Ru thermal ALD process RuCp2/N₂O on Ru(0001) (doses: 10 Pa for 2 s then 100 Pa for 10 s, with 5 s purges) was studied in a mean-field microkinetic model on rev-vdW-DF2 (worse than guessing on published processes) (remark: this model missed its lab check; the model has no sink for the precursor's carbon, so any that stays limits growth; rests on which adsorbates are assumed to crowd each other; the precursor may go on decomposing, so the real window may end far lower; the film may be impure; near this end, the cycles swing, perhaps falsely, and their mean is taken), where its lower limit of the ALD temperature window (scanned from 50 to 400 °C) equals 325 °C.